compound	symmetry	case	method	remark	result
Hf7Ti5N16	Pm	-	DFT-LDA	doubtful	conduction-band effective mass 1.21 m_0
CoNi3Ru2	#156	-	DFT (PBEsol)	-	bulk elastic modulus 253 GPa
Au3S2Se2Ta	#35	-	PET-OMat-S (machine-learned potential)	-	formation enthalpy -0.35 eV atom⁻¹
Al3Y4Zn(1 1 0) surface	#123	5.0 Å film	DFT (PBEsol)	-	electron work function 3.12 eV